the transition state of the gas-phase abstraction SiH3N(CH3)2 + CF3 → SiH3N(CH2)(CH3) + CHF3 (doublet path) was studied in ωB97X-D3(BJ), where its length of the C-H bond being cleaved equals 1.25 angstrom, its bond order (Mayer) of the C–H bond undergoing cleavage equals 0.69, its incipient C–H bond distance equals 1.53 angstrom and its BO_Mayer(C–H) of the forming bond equals 0.34.

Within PBEsol on rescaled r2SCAN geometries, the Ti-Ti pair (Ti on Al's site) in RuAl [Pm-3m] (structure type: CsCl, supercell: 108 sites, pair distance: 3.06 Å, site-to-site distance: 2.98 Å, shared host neighbors: 4) (remark: not checked against measurements) is found to have an E_bind (> 0 attractive, < 0 repulsive) of -0.089 eV.

Within DD-PBE0 on HSE06 geometries, Ge on Al's site next to Y on Al's site in wurtzite AlN [P63mc] (charge 0, spin 1/2, about C1 symmetry, nucleus: Ge with 4 N at 1.91 to 1.96 Å, part of the defect and with the most spin) (remark: this charge is never the stable one; the sign means little, as η is near 1) is found to have a ⁷³Ge NQCC (eQV_zz/h) of 23.1 MHz.

Within HSE06 on r2SCAN geometries, the recoil ejection of H from the surface of Ge(111) with one chemisorbed hydrogen atom on every atop site (outermost H atom with 1 H-Ge bond to the surface, recoil along the outward surface normal, 1.25 nm² cell, 0 K) (remark: the same calculation in r2SCAN missed its lab check on differences between elements' cohesive energies) is found to have an energy to remove a neutral H atom to infinity without relaxation of 3.15 eV.